First-principles data

We ran MS0 on rhombohedral Ti2HfMo2 (R-3m) and found that its mean density of states in a window of roughly ±0.2 eV centred on EF is 1.114 states/eV per atom.
When tetragonal ScZrCuZn (P4mm) (constrained to the ScZrAuZn lattice) is calculated with PBEsol, the mean density of states in a window of roughly ±0.2 eV centred on EF is 1.264 states/eV per atom, the Fermi-surface average of vF is 1.831 10⁵ m/s, the direction-averaged ωp is 3.073 eV, the ωp (basal plane) is 2.824 eV, the Drude plasma energy ħω_p along the c axis is 3.519 eV and the orientationally averaged ρλ figure of merit is 12.32 10⁻¹⁶ Ω m².
When tetragonal Rb2PdF5 (P4/mmm) (-1.2% (100) biaxial strain) is calculated with HSE06, the mean density of states in a window of roughly ±0.2 eV centred on EF is 0.053 states/eV per atom, the strain energy Es is 1.451 meV atom⁻¹ and the average of the two in-plane principal stresses (tension taken as positive) is -0.989 GPa.
We ran HISS on cubic Ti3Te (Pm-3m) and found that its mean density of states in a window of roughly ±0.2 eV centred on EF is 0.772 states/eV per atom.
We ran rMS-RPBEl on B19 TiPd (Pmma) and found that its mean density of states in a window of roughly ±0.2 eV centred on EF is 1.049 states/eV per atom and its Fermi-surface average of vF is 3.189 10⁵ m/s.
When rhombohedral In3Al2NAs4 (R3m) is calculated with HSE06, the mean density of states in a window of roughly ±0.2 eV centred on EF is 0.047 states/eV per atom.
When tetragonal Zr2N (P42/mnm) is calculated with LAK, the mean density of states in a window of roughly ±0.2 eV centred on EF is 0.423 states/eV per atom.
When tetragonal RuLiZn2 (P4/mmm) is calculated with vdW-DF3-opt1, the mean density of states in a window of roughly ±0.2 eV centred on EF is 0.404 states/eV per atom.
We ran optB88-vdW+SOC on trigonal HgBe3Se3Te (P3m1) and found that its mean density of states in a window of roughly ±0.2 eV centred on EF is 0.361 states/eV per atom.
When orthorhombic W2Nb (Cmcm) (ε_biax = +2.4% in the (100) plane, all other strains zero) is calculated with HSE06, the mean density of states in a window of roughly ±0.2 eV centred on EF is 0.393 states/eV per atom, the strain energy Es is 35.64 meV atom⁻¹ and the average of the two in-plane principal stresses (tension taken as positive) is 13.81 GPa.
When SrCuO2 (Cmcm) (-3% biaxial strain in the (010) plane, other dimensions held) is calculated with r2SCAN+SOC (remark: doubtful: a missing or small moment may come from starting with too little spin, or none), the mean density of states in a window of roughly ±0.2 eV centred on EF is 0.167 states/eV per atom.
We ran r2SCAN+rVV10 on cubic Ni2In (Fd-3m) (constrained to the Cu2In lattice) and found that its mean density of states in a window of roughly ±0.2 eV centred on EF is 1.155 states/eV per atom, its spin polarization near the Fermi level is -54.90 % and its maximum spin magnetic moment on a single atom is 0.319 μB.
We ran PBEsol on tetragonal Fe2Co3Pd (P4mm) and found that its mean density of states in a window of roughly ±0.2 eV centred on EF is 0.903 states/eV per atom, its spin polarization near the Fermi level is -67.74 %, its arithmetic mean of the Voigt and Reuss shear moduli is 82.38 GPa, its Hill-averaged Young's modulus is 218.9 GPa, its c11 is 304.9 GPa and its c12 is 139.3 GPa.
When HfCuPd3Zn (R3m) is calculated with HSE03+SOC, the mean density of states in a window of roughly ±0.2 eV centred on EF is 0.405 states/eV per atom.
When orthorhombic TiAg (Pmma) (-2.4% (010) biaxial strain) is calculated with LDA, the mean density of states in a window of roughly ±0.2 eV centred on EF is 1.348 states/eV per atom, the Fermi-surface average of vF is 2.314 10⁵ m/s, the spin polarization near the Fermi level is -4.08 % and the maximum spin magnetic moment on a single atom is 0.551 μB.
When trigonal Ga3Sb2 (P-3m1) is calculated with HSE06, the mean density of states in a window of roughly ±0.2 eV centred on EF is 0.318 states/eV per atom.
We ran LDA on tetragonal IrRh (P4/mmm) and found that its mean density of states in a window of roughly ±0.2 eV centred on EF is 1.113 states/eV per atom and its Fermi-surface average of vF is 5.925 10⁵ m/s.
When LiZn3 (P63/mmc) is calculated with HSE12s, the mean density of states in a window of roughly ±0.2 eV centred on EF is 0.228 states/eV per atom.
When orthorhombic Ag3Al (Cmmm) (constrained to the Zn3Al lattice) is calculated with optPBE-vdW, the mean density of states in a window of roughly ±0.2 eV centred on EF is 0.278 states/eV per atom.
We ran HSEsol on trigonal Ga2AlN2P (P3m1) (+1% (11-20) biaxial strain) and found that its mean density of states in a window of roughly ±0.2 eV centred on EF is 0.046 states/eV per atom.
When tetragonal ScRh2Si2 (I4/mmm) is calculated with PBEsol, the mean density of states in a window of roughly ±0.2 eV centred on EF is 0.419 states/eV per atom, the arithmetic mean of the Voigt and Reuss shear moduli is 86.17 GPa, the Hill-averaged Young's modulus is 222.6 GPa, the c11 is 280.2 GPa, the c12 is 142.5 GPa and the c13 is 110.8 GPa.
When L10 NbIr is calculated with PBEsol, the mean density of states in a window of roughly ±0.2 eV centred on EF is 0.806 states/eV per atom and the Fermi-surface average of vF is 6.225 10⁵ m/s.
When hexagonal YbHgSn (P63mc) (+1% (0001) biaxial strain) is calculated with HSE06 (remark: doubtful), the mean density of states in a window of roughly ±0.2 eV centred on EF is 0.119 states/eV per atom.
When Sn3Si5 (R3m) (at 8 GPa) is calculated with BLYP, the mean density of states in a window of roughly ±0.2 eV centred on EF is 0.024 states/eV per atom.